Task: estimate the r²SCAN result for Sc3B in P-6m2.
Answer: volume per atom 19.0 Å³ per atom

Q: What does LDA give for Ba12Lu5Bi9O42 in C2/m?
A: The formation energy per atom is -2.45 eV/atom.